DFT results

LaCeAg2Sb4 (P4mm); r2SCAN+rVV10; calculated band gap including spin-orbit coupling 0.00 eV